According to r2SCAN+U, Bi2 Co1 O6 Sn1 (P2_1/c, monoclinic) has an rms vibrational amplitude of Bi in the a direction at 298 K of 0.078 Å, a b-axis RMS displacement of Bi at 298 K of 0.080 Å, a Bi c-axis RMS displacement at 298 K of 0.097 Å, an rms vibrational amplitude of Co in the a direction at 298 K of 0.076 Å, a b-axis RMS displacement of Co at 298 K of 0.084 Å and a Co c-axis RMS displacement at 298 K of 0.073 Å.